According to RPBE//rev-vdW-DF2, Ir(CH2CHCH2)2 adsorbed on Ir(111) with a precoverage of 3.7 CH3C nm⁻² (cell cross-section 1.61 nm^2) (remark: the same calculation in rev-vdW-DF2 missed its lab check on clean surfaces; the clean surface's cell may differ in width) has a ΔE_ads relative to the clean surface (positive = weaker adsorption) of 0.89 eV. At the optB88-vdW//rev-vdW-DF2 level, Sc(CH3NC(CH3)NCH2) adsorbed on Al/Sc-terminated Al3Sc(111) precovered with 12.1 N per nm² (cell cross-section 1.16 nm^2) (remark: the same calculation in rev-vdW-DF2 missed its lab check on clean surfaces; the surface itself rearranges; the layer rearranges into a lower form than its reference; the layer has a lower arrangement that the search missed; may include a further rebuilding of the surface; it binds differently on the clean surface) shows a ΔE_ads relative to the clean surface (positive = weaker adsorption) of -2.89 eV. At the rev-vdW-DF2 level, atomic H adsorbed on Al-terminated θ-CuAl2(001) precovered with 2.2 acac per nm² (1.83 nm² cell, acac: acetylacetonate) (remark: this method missed its lab check on clean surfaces; the layer has a lower arrangement that the search missed; the clean surface's cell may differ in width) shows a ΔE_ads relative to the clean surface (positive = weaker adsorption) of -0.19 eV. According to RPBE//rev-vdW-DF2, HCOOH adsorbed on Rh(111) precovered with 1.9 (Cp) per nm² (1.57 nm² cell) (remark: the same calculation in rev-vdW-DF2 missed its lab check on clean surfaces; an adsorbed state may be short-lived; the clean surface's cell may differ in width) has a ΔE_ads relative to the clean surface (positive = weaker adsorption) of 0.16 eV. At the optB88-vdW//rev-vdW-DF2 level, Al(CH3)2Cl_ad on the NiAl(110) facet terminated by both Al and Ni and already bearing CO at a surface density of 8.5 nm⁻² (cell cross-section 0.94 nm^2) (remark: the same calculation in rev-vdW-DF2 missed its lab check on clean surfaces; it binds differently on the clean surface) shows a ΔE_ads relative to the clean surface (positive = weaker adsorption) of 0.45 eV. At the rev-vdW-DF2 level, NH3 adsorbed on Ru(0001) precovered with 1.9 (EtCp) per nm² (1.59 nm² cell) (remark: this method missed its lab check on clean surfaces; the clean surface's cell may differ in width) shows a ΔE_ads relative to the clean surface (positive = weaker adsorption) of 0.38 eV. According to r2SCAN+rVV10//rev-vdW-DF2, Pt(MeCp)(CH3)3 adsorbed on Si-terminated PtSi(011) (axes b < a < c) precovered with 3.8 N(CH3)2 per nm² (1.58 nm² cell) (remark: the same calculation in rev-vdW-DF2 missed its lab check on clean surfaces; it binds differently on the clean surface) has a ΔE_ads relative to the clean surface (positive = weaker adsorption) of 0.66 eV. According to rev-vdW-DF2, atomic Cl adsorbed on Si-terminated MnP-type RhSi(011) (axes b < a < c) precovered with 3.8 (Cp) per nm² (cell cross-section 1.58 nm^2) (remark: this method missed its lab check on clean surfaces; the layer rearranges into a higher form than its reference, and a lower one may exist; the search may have missed a lower arrangement of the layer; the clean surface's cell may differ in width) has a ΔE_ads relative to the clean surface (positive = weaker adsorption) of 0.43 eV.